Computed values

TbIrIn (P-62m) was studied in r2SCAN, where its density equals 12.13 g/cm³, its energy above competing phases equals -12 meV/atom and its states at Fermi level equals 0.62 per eV per atom.

Within r2SCAN, NiUSb₂ (#129) is found to have a net magnetic moment of 0.00 μB per atom.

Zn5SeS4 (I-4) was studied in r2SCAN+rVV10, where its calculated band gap equals 2.51 eV.

Mo₃Nb (#225) was studied in r2SCAN, where its bulk modulus equals 249 GPa.